clean α-Al2O3(0001), surface Al atom (bonded to 3 O, and to C of the adsorbate; 0.5 Å above the adsorbate-free surface's top heavy atom; one of 2 alike) beside reacted InMe3 (split into CH3In (on O) and 2 × CH3 (on Al)), adsorbed at an areal density of 0.73/nm² by HSE06 ΔSCF on r²SCAN+rVV10 geometries (remark: its lab check passed, but had no case like this; its calibration, in a metal, may not carry over; other products may be lower) => Al 2p3/2 BE (vs. E_vac of the adsorbate-free surface, one-point calibration to experiment) 77.67 eV